Computed values

Formula & Method & Reaction barrier measured from the adsorbed reactant [eV] & E_a,app (from the gas-phase reactant) [eV] \\
\hline
the reaction AlH(CH3)Cl* → AlHCl* + CH3* on Al-terminated Al3Ta(110) & RPBE//rev-vdW-DF2 & 0.80 & -0.53 \\